DFT results

Q: What does r²SCAN+rVV10 give for a (001)-oriented polar orthorhombic Hf0.5Zr0.5O2 film (space group Pca2_1) between two short-circuited RuAl(110) electrodes (8 cation planes thick, ordered alloy, CsCl-type RuAl strained to fit the film, abrupt single-domain model, polarization counted from cubic fluorite, with 1/2 O removed and 1/2 F added for each outermost cation at its top interface, polarized away from the top interface, at the interface that the polarization points toward) (remark: not checked against measurements; the film reconstructed here)?
A: The areal density of contacts from the film's O to the electrode's Al is 5.0 per nm², the shortest length of contacts from the film's O to the electrode's Al is 1.83 Å, the mean length of contacts from the film's O to the electrode's Al is 1.91 Å, the areal density of contacts from the film's O to the electrode's Ru is 5.0 per nm², the shortest length of contacts from the film's O to the electrode's Ru is 2.17 Å and the mean length of contacts from the film's O to the electrode's Ru is 2.25 Å.